Calculations on Ni₃CoMgO₈ (R3̄m, No. 166) (biaxially strained by -1.5% in the (112̄0) plane) with DFT-LDA yield an electronic density of states near the Fermi level (within about 0.4 eV) of 0.671 states/eV per atom.
Calculations on V3Mn2ReCo3Pt3 (P-1) with r2SCAN meta-GGA (remark: doubtful) yield an electronic density of states near the Fermi level (within about 0.4 eV) of 0.706 states/eV per atom, a spin polarization near the Fermi level of -37.99 % and a largest local spin magnetic moment μ_spin of 3.557 μ_B.